| crystal | symmetry | system | theory | remark | ¹⁷O HFC principal value A$_{ii}$ (lowest in magnitude) [MHz] | principal component of A(¹⁷O) with the second-largest magnitude [MHz] | largest-magnitude principal value of the ¹⁷O hyperfine tensor [MHz] | core contribution to the ¹⁷O Fermi contact term [MHz] |
|---|---|---|---|---|---|---|---|---|
| m-HfO$_{2}$ | - | hafnium-site rhodium (Rh$_{Hf}$), charge +1, spin 1, about C1 symmetry, nucleus: O with 1 Rh at 2.09 Å and 3 Hf at 2.17 to 2.30 Å, 2.09 Å from the atom with the most spin | HSE06 | - | -0.52 | 0.78 | -7.90 | 1.12 |
| α-Al$_{2}$O$_{3}$ | R$\bar{3}$c | pair made of an oxygen self-interstitial and aluminum-site germanium (O$_{i}$–Ge$_{Al}$), charge 0, spin 1/2, about C1 symmetry, nucleus: O with 1 Ge at 1.84 Å, 1 O at 1.85 Å and 2 Al at 1.90 to 2.02 Å, part of the defect, 1.85 Å from the atom with the most spin | HSE06 | this charge is never the stable one | 7.95 | 9.64 | -223 | 66.1 |